Calculations on a Va_Ru^{0} center (site 3 of 4) in tetragonal Ta2WRu9 in #123 (supercell size: 48 atoms, reference: pure elements) with PET-MAD-S 1.6 (machine-learned potential) yield a defect formation enthalpy ΔHf of 2.2 eV.
Calculations on a neutral Al vacancy (site 4 of 4) in LaSc3Al8 in Cm (36-atom cell, from the pure elements) with HSE06 (remark: doubtful: it includes the strain energy of another functional's geometry) yield a defect formation enthalpy ΔHf of 2.0 eV.
With r²SCAN, we obtain for a neutral Pt-on-Al antisite in PtCuAl2 in Fm-3m (32-atom cell, from the pure elements) a defect formation enthalpy ΔHf of 0.2 eV.
Calculations on a Va_Nb^{0} center in rhombohedral Ti4NbC3N2 in #166 (supercell size: 40 atoms, reference: pure elements) with PET-OMat-S (machine-learned potential) yield a defect formation enthalpy ΔHf of 5.2 eV.
With HSE06, we obtain for a neutral Nb vacancy (site 3 of 3) in TaNb7 in I4/mmm (32-atom cell, Ta-rich) (remark: doubtful: it includes the strain energy of another functional's geometry) a defect formation enthalpy ΔHf of 3.2 eV.
With MACE-MPA-0 (machine-learned potential), we obtain for a Va_Si^{0} center (site 8 of 8) in orthorhombic GeSi11 in #42 (36-atom supercell, Ge-rich conditions) a defect formation enthalpy ΔHf of 2.5 eV.
With r²SCAN, we obtain for a Va_P^{0} center in rhombohedral In4Al2P3As3 in #146 (supercell size: 24 atoms, reference: pure elements) a defect formation enthalpy ΔHf of 3.5 eV.
With r²SCAN, we obtain for a neutral As vacancy (site 2 of 6) in In2Ga5As6Sb in Imm2 (28-atom cell, from the pure elements) a defect formation enthalpy ΔHf of 2.9 eV.